## AlInPAs [Pm], (010) slab, 14.3 Å film
DFT (PBE) results
valence band maximum below the vacuum level: 5.12 eV

## WMoSe4 [C2/m], sheet, 3 layers
DFT-LDA results
valence band maximum below the vacuum level: 5.30 eV

## fluorite CdF2 [Fm-3m], (110) surface, 9.5 Å film
PBE0@PBE results
valence band maximum below the vacuum level: 9.40 eV
observed: CdF2 (Fm-3m): ionisation energy 11.7 eV (photoemission threshold, Ar-sputtered and annealed surface, UPS)

## α-quartz-type BeF₂, (0001) slab, 8.7 Å film
DFT (PBE) results
valence band maximum below the vacuum level: 8.92 eV